Computed values

BeB9O13(OH)3 (space group P1) by r2SCAN meta-GGA => E_f -2.33 eV per atom
thallium yttrium niobium oxide (TlYNbO₂) (space group Cm, monoclinic) by r2SCAN meta-GGA => E_f -2.25 eV per atom